First-principles data

We ran HSE06 on a vacant Ga site with added H near the interface between amorphous Al2O3 and the amorphous InGaZnO4 beneath it (within non-crystalline InGaZnO4, 2.2 Å from interface no. 1) (remark: one site in one model; the passivant doesn't stay bonded at the defect; its depth differs with its charge; this method missed its lab check) and found that its isotropic 17O hyperfine parameter at the most spin-polarized atom in charge state -1 is -64.1 MHz.
When B substituting for Si together with added H near the amorphous SiO2/amorphous InGaZnO4 interface (structural model 2) (within non-crystalline SiO2, 3.0 Å from interface no. 1) is calculated with HSE06 (remark: one site in one model; this method missed its lab check), the isotropic 17O hyperfine parameter at the most spin-polarized atom in charge state +1 is -41.4 MHz.
We ran HSE06 on oxygen-vacancy–chlorine complex near the interface of an amorphous HfO2 film on amorphous In2O3 (within non-crystalline HfO2, 2.0 Å from interface no. 1) (remark: one site in one model; this method missed its lab check) and found that its isotropic 17O hyperfine parameter at the most spin-polarized atom in charge state +2 is -50.7 MHz.
When oxygen interstitial near the heterointerface of an amorphous Al2O3 film on amorphous InGa3Zn2O8 (site in a-InGa3Zn2O8 at 1.6 Å from interface no. 2, bound to 1 O in the +2 state and to 2 Ga plus 1 Zn in the -2 state) is calculated with HSE06 (remark: one site in one model; this method missed its lab check), the isotropic 17O hyperfine parameter at the most spin-polarized atom in charge state +2 is -39.5 MHz.
When Ga-on-Hf substitutional defect near the amorphous HfO2/amorphous InGaZn4O7 heterointerface (a-HfO2 side, 6.1 Å from interface 1, site with 7 O nearest neighbors) is calculated with HSE06 (remark: one site in one model; this method missed its lab check), the isotropic 17O hyperfine parameter at the most spin-polarized atom in charge state 0 is -51.7 MHz.
We ran HSE06 on In-site Al with added H close to the a-HfO2/a-In3GaZn2O8 interface (within non-crystalline In3GaZn2O8, 1.5 Å from interface no. 1) (remark: one site in one model; this method missed its lab check) and found that its isotropic 17O hyperfine parameter at the most spin-polarized atom in charge state 0 is -101.7 MHz.
We ran HSE06 on V_O–2H complex near the interface of a-Al2O3 on a-InGaZn4O7 (within non-crystalline Al2O3, 5.2 Å from interface no. 1) (remark: one site in one model; this method missed its lab check) and found that its isotropic 17O hyperfine parameter at the most spin-polarized atom in charge state +1 is -121.5 MHz.
We ran HSE06 on an In vacancy with added 3 H near the interface of amorphous Al2O3 on amorphous In3GaZn2O8 (2.3 Å into the amorphous In3GaZn2O8 from interface 1) (remark: one site in one model; this method missed its lab check) and found that its isotropic 17O hyperfine parameter at the most spin-polarized atom in charge state +1 is -52.9 MHz.